orthorhombic WGe<sub>5</sub>C<sub>6</sub> (C222), under an applied pressure of 6 GPa by r2SCAN+SOC => volume per atom 12.0 Å^3/atom
triclinic AgMnInS<sub>3</sub> (P1) by hybrid DFT (HSE06) => volume per atom 24.0 Å^3/atom
Sr3Ta2O8 (R-3m) by SevenNet-0 (machine-learned potential) => volume per atom 16.3 Å^3/atom
tetragonal YPt<sub>3</sub>P (P4mm), (001) biaxial strain, ε = -2% by DFT (PBEsol) => volume per atom 16.6 Å^3/atom